We ran DFT (LDA) on the (112̄0) surface of hexagonal Ti₂In (P6₃/mmc) (film 9.4 angstroms in thickness) (remark: doubtful: it includes the strain energy of another functional's geometry) and found that its surface energy σ is 1.78 J m⁻². When tetragonal NbVCu₂Ge₄ (P4mm) is calculated with TM, the electronic DOS in a window of about ±0.4 eV centered on the Fermi energy is 0.295 states/eV per atom.